DFT results

We ran DFT (r2SCAN) on Ta at the Σ7(111) twist GB in fcc Cu (substituting on the most open Cu site, one solute atom per 1.16 nm²) (remark: this method missed its lab check) and found that its segregation energy relative to a substitutional site in bulk Cu (negative = favorable segregation) is -0.34 eV.